DFT results

## InHf₄MgN₂(112̄0) surface in P6̄m2, No. 187, slab thickness = 6.4 Å
GGA-PBEsol results
DOS near EF (about ±0.2 eV): 0.630 states/eV per atom

## Ga₃PdIr₂(101) surface in P4/mmm, No. 123, slab thickness = 14.0 Å
r2SCAN+SOC results
DOS near EF (about ±0.2 eV): 0.326 states/eV per atom

## Cu₂Ni₃Co, thin film exposing the (0001) face, thickness ≈ 12 Å, Ru substituted for the outermost Ni
GGA-PBEsol results
remark: doubtful
DOS near EF (about ±0.2 eV): 1.146 states/eV per atom

## Pd₂Pt₃Fe₄ in C2/m, No. 12
GGA-PBEsol results
DOS near EF (about ±0.2 eV): 0.789 states/eV per atom
spin polarisation of the electronic states near the Fermi level: -50.49 %
isotropic shear modulus μ (Hill approximation): 88.76 GPa
Hill-averaged Young's modulus: 234.6 GPa
largest local magnetic moment (spin contribution): 2.993 μ_B
ν (Hill average): 0.321

## Cu₄Au(110) surface in I4/m, No. 87, slab thickness = 16.5 Å
r²SCAN results
DOS near EF (about ±0.2 eV): 0.288 states/eV per atom

## Cu₃ScY₂ in P4/mmm, No. 123
SG4 results
DOS near EF (about ±0.2 eV): 0.622 states/eV per atom

## CuP₄ in P2₁/c, No. 14
r2SCAN+D3(BJ)-ATM results
DOS near EF (about ±0.2 eV): 0.325 states/eV per atom

## Ag₃SeF₂(010) surface in Immm, No. 71, slab thickness = 7.7 Å
HSE results
DOS near EF (about ±0.2 eV): 0.181 states/eV per atom

## Sc₅MgN₆(010) surface in C2/m, No. 12, slab thickness = 14.2 Å
r²SCAN results
DOS near EF (about ±0.2 eV): 0.332 states/eV per atom

## Zr₂Hf₆N(111) surface in Fm3̄m, No. 225, slab thickness = 10.3 Å
r²SCAN results
DOS near EF (about ±0.2 eV): 1.225 states/eV per atom

## full-Heusler Pd₂MgSb(110) surface, slab thickness = 6.8 Å
r²SCAN results
DOS near EF (about ±0.2 eV): 0.533 states/eV per atom

## TaZrSi, thin film exposing the (001) face, approximately 7 Å thick, indexed in the ordered unit cell, with Hf on the outermost Zr sites
HSE results
DOS near EF (about ±0.2 eV): 0.439 states/eV per atom

## Sn₆Rh₄Ba(001) surface in I4̄2m, No. 121, slab thickness = 14.4 Å
r2SCAN+SOC results
DOS near EF (about ±0.2 eV): 0.421 states/eV per atom

## Sn₂PdPt₃La₂(112̄0) surface in P3m1, No. 156, slab thickness = 11.5 Å
GGA-PBEsol results
DOS near EF (about ±0.2 eV): 0.657 states/eV per atom

## AlScGe, thin film exposing the (100) face, approximately 8 Å thick, indexed in the ordered unit cell, with In on the outermost Al sites
GGA-PBEsol results
DOS near EF (about ±0.2 eV): 0.494 states/eV per atom

## Ni₂KSb₂P₂(100) surface in Immm, No. 71, slab thickness = 6.3 Å
r²SCAN results
DOS near EF (about ±0.2 eV): 0.572 states/eV per atom

## Al₂Cu₂Pt in P3m1, No. 156
r2SCAN-L results
DOS near EF (about ±0.2 eV): 0.321 states/eV per atom

## IrRuSc₂(110) surface in Fm3̄m, No. 225, slab thickness = 6.7 Å
TM results
DOS near EF (about ±0.2 eV): 0.980 states/eV per atom

## InFe₂Nb(110) surface in Fm3̄m, No. 225, slab thickness = 4.3 Å
GGA-PBEsol results
DOS near EF (about ±0.2 eV): 1.204 states/eV per atom
spin polarisation of the electronic states near the Fermi level: -39.42 %
largest local magnetic moment (spin contribution): 1.166 μ_B

## ZnIrY(100) surface in Cmcm, No. 63, slab thickness = 4.1 Å
r2SCAN+SOC results
DOS near EF (about ±0.2 eV): 0.421 states/eV per atom

## BiCuCa, thin film exposing the (110) face, thickness ≈ 9 Å, Ba substituted for the outermost Ca
GGA-PBEsol results
DOS near EF (about ±0.2 eV): 0.217 states/eV per atom

## SnNb₂Hf(100) surface in P2₁/m, No. 11, slab thickness = 4.2 Å
r2SCAN+SOC results
DOS near EF (about ±0.2 eV): 1.209 states/eV per atom

## Al₂Ni₃(100) surface in Fdd2, No. 43, slab thickness = 8.4 Å
r²SCAN results
DOS near EF (about ±0.2 eV): 0.646 states/eV per atom

## TaYN₂(010) surface in Pnma, No. 62, slab thickness = 8.0 Å
r²SCAN results
DOS near EF (about ±0.2 eV): 0.360 states/eV per atom

## Ag9Cu in C2/m
r2SCAN+D3(BJ)-ATM results
DOS near EF (about ±0.2 eV): 0.262 states/eV per atom

## AgNiCaGe in P4/nmm, No. 129
HSE results
DOS near EF (about ±0.2 eV): 0.509 states/eV per atom

## Al₂Y₄La(112̄0) surface in R3̄m, No. 166, slab thickness = 8.0 Å
HSE results
DOS near EF (about ±0.2 eV): 0.992 states/eV per atom

## Ni₂CoSe₄(010) surface in C2/m, No. 12, slab thickness = 5.4 Å
GGA-PBEsol results
DOS near EF (about ±0.2 eV): 0.417 states/eV per atom

## MgFe6Ge4 in R-3m, (0001) surface, 19.5 Å film
r²SCAN results
DOS near EF (about ±0.2 eV): 0.413 states/eV per atom
spin polarisation of the electronic states near the Fermi level: -11.00 %
largest local magnetic moment (spin contribution): 2.815 μ_B

## Mo₃V, thin film exposing the (010) face, thickness ≈ 9 Å, indexed as {110} in the underlying cubic cell
vdW-DF3-opt2 results
remark: doubtful
DOS near EF (about ±0.2 eV): 0.784 states/eV per atom

## AlB2-type Zn₂Sc(112̄0) surface, slab thickness = 8.6 Å
r2SCAN+rVV10 results
DOS near EF (about ±0.2 eV): 1.008 states/eV per atom

## Sn₅In₄(010) surface in C2/m, No. 12, slab thickness = 7.2 Å
r2SCAN+SOC results
remark: doubtful
DOS near EF (about ±0.2 eV): 0.315 states/eV per atom